Calculated properties

r²SCAN predicts that half-Heusler ErPtBi has a Fermi-level density of states of 0.018 per eV per atom.
r²SCAN predicts that Cu3 Ga2 Pt4 (C2/m) has a Fermi-level density of states of 0.24 per eV per atom.
r²SCAN predicts that Au2 Cu1 Zn1 (P4/mmm) has a Fermi-level density of states of 0.29 per eV per atom.
r²SCAN predicts that Ge9 Y2 (Pmmn) has a Fermi-level density of states of 0.28 per eV per atom.
r²SCAN gives Co2 Ge1 Ni8 (C2/m) a Fermi-level density of states of 0.93 per eV per atom.
r²SCAN predicts that Y3Au2In (P4/mmm) has a Fermi-level density of states of 0.60 per eV per atom.
r²SCAN predicts that Ca1 Ga2 Pd3 (P6/mmm) has a Fermi-level density of states of 0.21 per eV per atom.
r²SCAN predicts that Li3 Pa1 Pu2 Se6 (C2/m) has a Fermi-level density of states of 0.70 per eV per atom.
r²SCAN gives CaPt3Al5 (Cmcm) a Fermi-level density of states of 0.35 per eV per atom.
r²SCAN gives Ca2Zn4GeSi3 (P-4m2) a Fermi-level density of states of 0.17 per eV per atom.
r²SCAN predicts that CaAg2In (P63/mmc) has a Fermi-level density of states of 0.39 per eV per atom.
r²SCAN predicts that Ta4CuB (P4/mcc) has a Fermi-level density of states of 0.53 per eV per atom.